Computed values

Calculations on C22H10Cl4N2 in P-1 (at 1 GPa) with SOGGA (remark: doubtful) yield a directionally averaged hole effective mass (harmonic mean) of 1.993 m0.
Calculations on Föppl-structure LiO (-4.5% biaxial strain in the (10-10) plane) with DFT (PBEsol) (remark: doubtful) yield a directionally averaged hole effective mass (harmonic mean) of 1.719 m0.
Calculations on LiYO2 in P6_3/mmc with AM05 yield a directionally averaged hole effective mass (harmonic mean) of 1.308 m0.
With rVV10, we obtain for Ne in Im-3m (remark: doubtful: two programs disagree under rVV10) a directionally averaged hole effective mass (harmonic mean) of 5.552 m0.
With DFT (PBEsol), we obtain for TiAlCuSe4 in I-4 (remark: doubtful) a directionally averaged hole effective mass (harmonic mean) of 0.789 m0.
Calculations on post-perovskite MgGeO3 in Cmcm (-1% biaxial strain in the (001) plane) with DFT (r2SCAN) yield a directionally averaged hole effective mass (harmonic mean) of 1.689 m0, a ΔE vs. the undeformed cell of 2.939 meV atom⁻¹ and a direction-averaged in-plane stress σip (positive for tension) of -4.733 GPa.
Calculations on C4H4Cl2HgN2O in P21/c (at 4.5 GPa) with r²SCAN+rVV10 (remark: doubtful) yield a directionally averaged hole effective mass (harmonic mean) of 5.244 m0.
Calculations on AlNa2H5 in P4/mmm with SCAN yield a directionally averaged hole effective mass (harmonic mean) of 0.933 m0.
With DFT (PBEsol), we obtain for Sn2HfBaO6 in P4mm (remark: doubtful) a directionally averaged hole effective mass (harmonic mean) of 1.779 m0.
With MVS, we obtain for CdK2Si in Cmcm a directionally averaged hole effective mass (harmonic mean) of 0.898 m0.
With OFR2, we obtain for AgNCO in R3m a directionally averaged hole effective mass (harmonic mean) of 1.165 m0.
With DFT (r2SCAN), we obtain for ScAlBr6 in Fm-3m (on the lattice of ScGaBr6) (remark: doubtful) a directionally averaged hole effective mass (harmonic mean) of 1.069 m0.
With v2-sregTM, we obtain for NaO2I in C2/c a directionally averaged hole effective mass (harmonic mean) of 3.108 m0.
With mBJ, we obtain for theta-Al2O3 in C2/m a directionally averaged hole effective mass (harmonic mean) of 4.133 m0.
Calculations on CBr3F in Pnma (at 6 GPa) with GLLB-SC (remark: doubtful) yield a directionally averaged hole effective mass (harmonic mean) of 1.543 m0.
With r²SCAN+rVV10, we obtain for MnCa2Cl6 in R-3 (remark: doubtful) a directionally averaged hole effective mass (harmonic mean) of 5.624 m0.
Calculations on CsGeO6Cl in P312 (+0.8% uniaxial strain along [11-20]) with r²SCAN+D3(BJ) (remark: doubtful) yield a directionally averaged hole effective mass (harmonic mean) of 5.630 m0.
Calculations on C3H20N4Se10 in Fmm2 with rVV10 (remark: doubtful) yield a directionally averaged hole effective mass (harmonic mean) of 2.604 m0.
Calculations on AlBN2 in Pmm2 (at 2 GPa) with DFT (LDA) yield a directionally averaged hole effective mass (harmonic mean) of 1.299 m0.
With DFT (PBEsol), we obtain for ZnAg2SiSSe3 in Cm (on the lattice of Ag2CdSiSSe3) (remark: doubtful: the gap is so narrow that the bands may be inverted) a directionally averaged hole effective mass (harmonic mean) of 0.158 m0.
Calculations on HCl in Pnma (at 1.5 GPa) with DFT (LDA) yield a directionally averaged hole effective mass (harmonic mean) of 1.029 m0.
With OFR2, we obtain for MgPb3S2Se2 in R3m a directionally averaged hole effective mass (harmonic mean) of 0.197 m0.
Calculations on Sn2HfSSe5 in P3m1 with r²SCAN+rVV10 yield a directionally averaged hole effective mass (harmonic mean) of 0.541 m0.
With r²SCAN+D3(BJ), we obtain for Nb2O5 in P-1 a directionally averaged hole effective mass (harmonic mean) of 2.606 m0.